DFT results

Crystal & Case & Method & Remark & Fluorine–hafnium bond length [angstrom] \\
\hline
amorphous HfO$_2$ surface at a coverage of 6.7 F atoms per nm² & surface F atom (bonded to Hf; level with the surface's top heavy atom) & r2SCAN+rVV10 & one small patch, and a learned potential made the glass; the surface is metastable, as it has a lower form & 1.89 \\